At the r2SCAN+rVV10 level, the etch step (*N)2SiF2 + HCl(g) → (*N)SiClF2 + *NH (HCl breaking the Si-N back bond; once the site has reacted with 1 HF) on a-Si$_{3}$N$_{4}$ with 4.3 NH$_{2}$/nm² and 4.3 NH/nm² (at the Si that starts bonded to F at 1.59, F at 1.61, N at 1.73 and N at 1.75 Å, whose 1.73 Å bond breaks, 1.16 nm² cell) (remark: one patch of a glass that a learned potential made; one site of one small amorphous model; the surface is metastable, as it has a lower form) shows a Hirshfeld charge at the saddle point on the N atom taking part in the reaction of -0.25 e, a Hirshfeld charge at the saddle point on the Cl atom taking part in the reaction of -0.18 e and a Hirshfeld charge at the saddle point on the H atom taking part in the reaction of 0.07 e.
According to r2SCAN+rVV10, the etch step (*NH)(*O)SiF2 + HF(g) → (*O)SiF3···*NH2 (HF adding across the Si-N back bond; once the site has reacted with 1 HF) on amorphous Si$_{2}$N$_{2}$O surface with 1.7 NH$_{2}$/nm², 3.4 OH/nm² and 3.4 NH/nm² (at the Si that starts bonded to F at 1.58, F at 1.60, O at 1.62 and N at 1.68 Å, 1.18 nm² cell) (remark: one patch of a glass that a learned potential made; one site of one small amorphous model; the surface is metastable, as it has a lower form) has a Hirshfeld charge at the saddle point on the N atom taking part in the reaction of -0.27 e, a Hirshfeld charge at the saddle point on the F atom taking part in the reaction of -0.23 e and a Hirshfeld charge at the saddle point on the H atom taking part in the reaction of 0.10 e.